First-principles data

At the PBE level, the lanthanum yttrium aluminum oxide La2YAl3O9 [#65] (+3% biaxial strain in the (001) plane) shows a volume per atom of 11.2 Å³ per atom.

At the HSE06 level, the cobalt telluride CoTe [#194] shows a calculated band gap of 0.00 eV.

According to LAK, the scandium lutetium tantalum oxide ScLuTa2O8 [#44] (remark: doubtful: it includes the strain energy of another functional's geometry) has an E_f of -3.59 eV per atom.

According to PET-MAD-S 1.6 (machine-learned potential), the Ag-Cd-Sn compound Ag5CdSn2 [#25] (+2% uniaxial strain along [100]) has a volume per atom of 19.5 Å³ per atom.

At the r²SCAN level, the Pt-In compound Pt3In7 [#229] shows a length of lattice vector a of 9.517 Å, a mass per unit volume of 10.70 g cm⁻³ and a ⟨d_NN⟩ of 2.796 Å. Experiment gives it a = 9.432 Å (Ir3Ge7 type).

At the r²SCAN+rVV10 level, the scandium gallium aluminum oxide ScGa2AlO6 [#187] shows a hole eff. mass (directional harmonic avg.) of 0.792 m_0, a Voigt–Reuss–Hill shear modulus of 58.86 GPa, a Hill-averaged Young's modulus of 161.0 GPa, an elastic stiffness constant C11 of 299.1 GPa and an elastic stiffness constant C12 of 250.5 GPa.

At the PBE level, the nickel oxide NiO [#166] shows a highest spin magnetic moment among all atomic sites of 1.342 Bohr magnetons. In the lab, it shows an ordered moment of 1.8 μB (NaCl type, rhombohedrally distorted, for Ni).

According to AM05, Sc3AlN4 [Pmmm] (+1.5% biaxial strain in the (100) plane) (remark: without LO-TO splitting) has a highest optical phonon frequency at Γ of 669 cm^-1.